| Crystal | Symmetry | Method | Crystal density [g/cm^3] | Energy relative to competing phases [meV atom⁻¹] |
|---|---|---|---|---|
| cubic Fe3AlO6 | Ia-3 | r2SCAN+U | 4.81 | 48 |